First-principles data

- InVHf₂ (space group No. 123), -0.5% biaxial strain in the (001) plane: r²SCAN density of states within about 0.2 eV of the Fermi level 0.962 states/eV per atom, mean Fermi velocity 3.075 10⁵ m/s, energy relative to the unstrained cell 0.402 meV/atom, mean in-plane stress, positive in tension -0.686 GPa
- SrSc4Ga5 (space group P4/mmm): BEEF-vdW (remark: doubtful) density of states within about 0.2 eV of the Fermi level 0.548 states/eV per atom
- InNbF₃ (space group No. 221): HSE density of states within about 0.2 eV of the Fermi level 1.073 states/eV per atom
- In5SiS4 (space group I4/m), on the lattice of Sc5SiS4: rMS-RPBEl density of states within about 0.2 eV of the Fermi level 0.224 states/eV per atom